transition state in the aqueous cleavage of the Ge-Ge bond of GeH2(GeH3)-GeH3 (a cluster model of germanium) by water, no further explicit waters, etchant at 1 mol/L, direct path with no adduct; at this point: Ge-O forms, Ge-Ge breaks and H transfer | B3LYP-D4/C-PCM | Ge–Ge_LG distance (LG: leaving group) 3.090 Å | imaginary frequency magnitude 186 cm⁻¹ | incipient Ge–O bond length 2.060 Å | angle between the incoming and leaving groups at the reaction center 74 degrees
the intermediate in the aqueous cleavage of the Ge-Ge bond of GeH2(OH)-GeH3 (a cluster model of germanium) by HF2⁻ with NH4⁺, 3 further explicit waters, etchant at 1 mol/L, its parts already together, direct path with no adduct; at this point: with the bond broken and a new group on the center | B3LYP-D4/C-PCM | Ge–Ge_LG distance (LG: leaving group) 4.381 Å | interatomic distance between Ge and F in the new bond 1.815 Å | ∠(new bond, bond to LG) 93 degrees
second transition state in the aqueous oxidation of the Ge-Ge bond of Ge(OH)2F-GeH3 (a cluster model of germanium) by H2O2, 3 further explicit waters, etchant at 1 mol/L, multistep oxidation; at this point: Ge-O forms, Ge-Ge breaks, O-O breaks and H transfer | B3LYP-D4/C-PCM | Ge–Ge_LG distance (LG: leaving group) 2.558 Å | imaginary frequency magnitude 498 cm⁻¹
second intermediate in the aqueous cleavage of the Ge-Ge bond of GeH2(GeH3)-GeH3 (a cluster model of germanium) by F⁻, 6 further explicit waters, etchant at 1 mol/L, direct path with no adduct; at this point: with the bond broken and a new group on the center | B3LYP-D4/C-PCM | Ge–Ge_LG distance (LG: leaving group) 6.099 Å